Calculated properties

Zr4TiC4 (I4/m) | DFT-r2SCAN | formation energy from the elements: -1.0 eV per atom
RuSrN3 (Cmcm) | DFT-r2SCAN (remark: doubtful) | formation energy from the elements: -0.3 eV per atom
CdCa5 (C2/m) | r2SCAN+SOC | formation energy from the elements: -0.1 eV per atom
VSi7C8 (P3m1) | DFT (LDA) (remark: doubtful: it includes the strain energy of another functional's geometry) | formation energy from the elements: -0.2 eV per atom
2H-niobium(IV) telluride | r2SCAN-L (remark: doubtful: it includes the strain energy of another functional's geometry) | formation energy from the elements: -0.5 eV per atom
HgZn2S2Te (I-4m2) | DFT (LDA) (remark: doubtful: it includes the strain energy of another functional's geometry) | formation energy from the elements: -0.5 eV per atom
GaBNP (Cmm2) | rVV10 | formation energy from the elements: -0.2 eV per atom
Zn2Sn4S3Se3 (C2/m) | vdW-DF-cx (remark: doubtful: it includes the strain energy of another functional's geometry) | formation energy from the elements: -0.5 eV per atom